Simulation summary

reaction AlH2(acac)* → AlH(acac)* + H* on Al/Ru-terminated RuAl(110), acac: acetylacetonate by harmonic transition-state theory on RPBE//rev-vdW-DF2 => log10 k_fwd (s⁻¹) at 200 °C 11.1, log10 k_fwd (s⁻¹) at 300 °C 11.5, log10 k_fwd (s⁻¹) at 400 °C 11.8, log10 of the reactive sticking probability at 300 °C 0.0
the reaction Ni(cyclo[CCHCHCHCH])(NO)* → Ni(NO)* + cyclo[CCHCHCHCH]* on Al-terminated NiAl(100) by harmonic transition-state theory on rev-vdW-DF2 (remark: this method missed its lab check on barriers; an adsorbate's ring lies on the surface, and has nearly left its metal; a lower path, on which other bonds change too, may exist) => log10 k_fwd (s⁻¹) at 200 °C 4.4, log10 k_fwd (s⁻¹) at 300 °C 5.9, log10 k_fwd (s⁻¹) at 400 °C 7.0